When gaseous NiCpF (name: (cyclopentadienyl)fluoronickel) is calculated with binary-encounter-Bethe (BEB) theory on G0W0 levels//ωB97X-D3(BJ) (remark: not checked against measurements), the Maxwell-averaged electron ionisation rate coefficient ⟨σv⟩ at Te = 2 eV is 3.3e-16 m³/s, the Maxwell-averaged electron ionisation rate coefficient ⟨σv⟩ at Te = 3 eV is 2.6e-15 m³/s, the Maxwell-averaged electron ionisation rate coefficient ⟨σv⟩ at Te = 5 eV is 1.7e-14 m³/s and the Maxwell-averaged electron ionisation rate coefficient ⟨σv⟩ at Te = 10 eV is 9.4e-14 m³/s.